| Compound | Space group | Theory | Result |
|---|---|---|---|
| LiSbS2 | C2/m | r2SCAN+rVV10 | energy relative to the most stable decomposition products 8 meV/atom |
| NiAs-type CrSe | - | r2SCAN+rVV10 | formation energy from the elements -0.68 eV per atom |